Crystal  Symmetry  Method  Result
InKTe$_2$  I$\bar{4}$m2, no. 119  HSE06  computed least direct gap 1.66 eV
CuKH$_2$  C2/c, no. 15  HSE06  computed least direct gap 2.75 eV
NbInPb$_2$O$_6$  Imm2, no. 44  HSE06  computed least direct gap 4.11 eV; density 8.35 g/cm³
NbCuCl$_6$  P1, no. 1  HSE06  computed least direct gap 2.00 eV
NaRbSiO$_3$  P2$_1$, no. 4  HSE06  computed least direct gap 5.79 eV
CuNaTe  P$\bar{6}$m2, no. 187  HSE06  computed least direct gap 1.57 eV; computed band gap with spin-orbit coupling 0.93 eV
Rb$_2$GeS$_3$  C2/m, no. 12  HSE06  computed least direct gap 3.49 eV
Zn2PI  P-4m2  HSE06  computed least direct gap 2.56 eV